First-principles data

Na2ZnCdAs2 (#115) by r²SCAN => cell volume per atom 22 Å³/atom
SrBi2O4 (#12) by HSE06+D3 => shortest Bi–neighbor distance in the first coordination shell 2.005 Å, longest Bi bond length in the first coordination shell 2.265 Å